Crystal & Space group & System & Functional & Result \\
\hline
intermetallic Ag3Cu3Al2 & #25 & - & PBE+SOC & DOS within ~0.2 eV of EF 0.312 states/eV per atom \\
GePb9 & R3m & - & LDA & formation energy 0.31 eV atom⁻¹ \\
PtPd2Ni3Si3 & Amm2 & +3.38% shear strain between [010] and [001] & GGA-PBE & DOS within ~0.2 eV of EF 0.251 states/eV per atom; ΔE vs. the undeformed cell 2.716 meV/atom; shearing stress 2.048 GPa \\
zirconium nickel silicide (Zr3NiSi4) & #6 & - & PET-OMat-S (machine-learned potential) & volume per atom 16.6 Å³ per atom \\